Compound & Symmetry & System & Method & Remark & Result \\
\hline
(111)-oriented Rh3Ni surface & Pm-3m & 8.6 Å thin film & DFT-LDA & - & density of states within about 0.2 eV of the Fermi level 1.898 states/eV per atom; spin polarisation near the Fermi level 1.01 %; largest spin moment on one atom 0.634 μB \\
BaAu2InSn & I-4m2 & (100) surface, 6.9 Å film & r2SCAN meta-GGA & doubtful & density of states within about 0.2 eV of the Fermi level 0.573 states/eV per atom \\
(110)-oriented HfZrTi2N4 surface & P4mm & 8.8 Å thin film & DFT-LDA & - & density of states within about 0.2 eV of the Fermi level 0.441 states/eV per atom \\
La2ZnIn & P4/mmm & (110) surface, 8.0 Å film & rev-vdW-DF2 & - & density of states within about 0.2 eV of the Fermi level 1.031 states/eV per atom \\
Hf2PdGe2 & P4/mbm & - & DFT-LDA & - & density of states within about 0.2 eV of the Fermi level 0.415 states/eV per atom \\
(101)-oriented Nb3Pd2 surface & I4/mmm & 11.0 Å thin film & HISS & - & density of states within about 0.2 eV of the Fermi level 0.650 states/eV per atom \\
(100)-oriented TiCoGe2 surface & P4/nmm & 7.4 Å thin film & r2SCAN meta-GGA & - & density of states within about 0.2 eV of the Fermi level 0.571 states/eV per atom \\
(10-10)-oriented LuIrSn surface & P-62m & 6.4 Å thin film & r2SCAN+SOC & - & density of states within about 0.2 eV of the Fermi level 0.799 states/eV per atom \\